amorphous SiO2 with 4.1×10¹⁴ OH/cm², reaction O-H* + WF6 → O-WF5* + HF at a full inhibitor layer of bis(dimethylamino)dimethylsilane (bound by SiMe2(NMe2)2 + H* → SiC4H12N* + C2H7N; 2.1 per nm²), less one molecule per cell,, 1.45 nm² cell by r2SCAN+rVV10 (remark: one patch of a glass that a learned potential made; the reference layer relaxed to a lower form; the slab has a lower form) → reacting H-F distance at the transition state 1.19 angstrom, reacting W-O distance at the transition state 1.94 angstrom, reacting O-H distance at the transition state, shortest of 3 1.00 angstrom, reacting O-H distance at the transition state, longest of 3 1.64 angstrom, reacting W-F distance at the transition state 2.16 angstrom